Computed values

BiTe2O5F [P21] / r2SCAN+D4 / calculated VBM–CBM gap 3.5 eV